Computed values

Ca2Al3O6 [I-43m] was studied in HSEsol, where its calculated bandgap energy equals 1.68 eV.